Calculated properties

According to r2SCAN, Ni₂Cu₅Zn₂ in Cm, No. 8 has an Im ε_inter at ħω = 3 eV of 8.5 and an Im ε_inter at ħω = 5 eV of 7.1.
According to r2SCAN, PdPtAgIn in F4̄3m, No. 216 has an unscreened plasma frequency of 7.20 eV, a v_F,rms of 9.49 ×10⁵ m/s and a ρλ of 9.32 ×10⁻¹⁶ Ω m².
According to HSE06, TbEr₂YN₄ in P2/m, No. 10 (remark: 4f levels left out) has a calculated minimum direct energy gap of 0.94 eV.
At the r2SCAN+U level, Zn₂Co₃O₈ in P1̄, No. 2 shows an average Bader volume of Zn of 9.6 Å³, an average Bader volume of Co of 6.6 Å³ and an average Bader volume of O of 11.0 Å³.